Calculations on KMoRb2Se4 in I-42m with TM yield a computed band gap of 0.00 eV. Calculations on vanadium replacing germanium in copper germanium telluride in Cm (substitution level 1/5) with r2SCAN meta-GGA yield a spin polarisation in the vicinity of the Fermi level of 4.29 %, a cell spin magnetic moment of 1.94 μB and a largest local magnetic moment (spin contribution) of 2.098 μB. With HSE06 hybrid DFT, we obtain for ordered Ba0.5Ca0.5PtGa in P-3m1 (remark: doubtful: it includes the strain energy of another functional's geometry) a ΔH_f of -0.88 eV/atom. Calculations on NbRu3TaTi in P4mm with DFT (PBEsol) yield an elastic stiffness constant C33 of 341.2 GPa, an elastic stiffness constant C44 of 87.55 GPa, a Poisson's ratio ν_H in the Hill approximation of 0.332, a longitudinal sound velocity v_l (polycrystalline) of 5.656 km/s, a transverse sound velocity v_t of the polycrystalline aggregate of 2.835 km/s and a Θ_D (elastic) of 383.4 K. Calculations on the neutral sulfur vacancy (V(S)) (site 4 of 4) in MoS8W2Zr in Cm (24-atom cell, chemical potentials of the pure elements) with HSE06+D3(BJ) (remark: doubtful: it includes the strain energy of another functional's geometry) yield an E_form of 2.78 eV. Calculations on nadorite (ClO2PbSb) with r2SCAN meta-GGA yield a ΔH_f of -1.45 eV/atom. Calculations on AgCu3In(001) in P-1 (12.1 Å thick) with r2SCAN meta-GGA yield a computed band gap of 0.00 eV. With r²SCAN+rVV10, we obtain for Cu3Pt2 in C2/m a N(E) within ~0.4 eV of E_F of 0.569 states/eV per atom. Calculations on Li substituting for V in Y2V2O7 in Fd-3m (1 in 8) with r2SCAN meta-GGA yield a cell length a of 10.01 angstrom, an average nearest-neighbor distance at the 6-coordinate dopant site of 2.075 angstrom and a volumetric strain based on volume per atom of 0.310 %. Calculations on the neutral carbon vacancy (V(C)) (site 1 of 3) in ordered Hf0.25Ti0.75MoC2 in P2/m (32-atom cell, chemical potentials of the pure elements) with r2SCAN meta-GGA yield an E_form of -0.16 eV. With HSE06 hybrid DFT, we obtain for a (110) thin film of ordered Ta1.5Nb0.5Mn (~9 Å thick ({110} of the parent cubic lattice)) a computed band gap of 0.00 eV. Calculations on AlInMg in I4mm with HSE06 hybrid DFT yield a N(E) within ~0.4 eV of E_F of 0.395 states/eV per atom. With PET-OMat-S (machine-learned potential), we obtain for Al2CaGa2(100) in P4/nmm (8.6 Å thick) a specific surface energy of 0.66 J m-2. With r2SCAN meta-GGA, we obtain for hafnium replacing titanium (Hf(Ti)) (3-fold site) in AlC3Ti4 in P63/mmc (with 12.5% hafnium) a cell length a of 3.103 angstrom, a c of 23.73 angstrom, an average nearest-neighbor distance at the 3-coordinate dopant site of 2.171 angstrom and a volumetric strain based on volume per atom of 2.618 %. With r2SCAN meta-GGA, we obtain for a neutral C interstitial in Sr3LaFe4O12 in Im-3m (40-atom cell) a N(E) within ~0.4 eV of E_F of 0.248 states/eV per atom, a spin polarisation in the vicinity of the Fermi level of -36.40 % and a largest local magnetic moment (spin contribution) of 3.685 μB. With HISS, we obtain for AgAlCo2(11-20) in P-6m2 (4.0 Å thick) a N(E) within ~0.2 eV of E_F of 0.259 states/eV per atom and a largest local magnetic moment (spin contribution) of 2.011 μB. With DFT (PBEsol), we obtain for N3WY in Cmcm a ΔH_f of -1.08 eV/atom. With HSE06 hybrid DFT, we obtain for InAlGa2P2Sb2 in P1 (remark: doubtful: it includes the strain energy of another functional's geometry) a ΔH_f of -0.34 eV/atom. With PET-OMat-S (machine-learned potential), we obtain for zinc replacing indium (Zn(In)) (9-fold site) in In5PtY3 in P31m (substitution level 1/15) a substitution energy of 0.10 eV. Calculations on oxygen replacing nitrogen (O(N)) in AtH4N in P-43m (substitution level 1/8) with r2SCAN meta-GGA (remark: doubtful) yield a cell spin magnetic moment of 0.481 μB and a largest local magnetic moment (spin contribution) of 0.032 μB. Calculations on Cs4AsI in C2/m with SevenNet-0 (machine-learned potential) yield a V/N of 67.7 A^3/atom. With r²SCAN+SOC, we obtain for Mg3PdZn(110) in C2/m (8.7 Å thick) (remark: doubtful: it includes the strain energy of another functional's geometry) a specific surface energy of 0.93 J m-2. With DFT-LDA, we obtain for a (100) film of CaMgSb2 (about 9 Å thick ({100} on the underlying tetragonal axes), with Zn for the outermost Mg) an ionization energy of 4.35 eV. With r2SCAN meta-GGA, we obtain for a (0001) thin film of Cu3Mg3Y (thickness ≈ 9 Å, indices referred to the ordered cell, Zn substituted for the outermost Mg) a N(E) within ~0.2 eV of E_F of 0.409 states/eV per atom.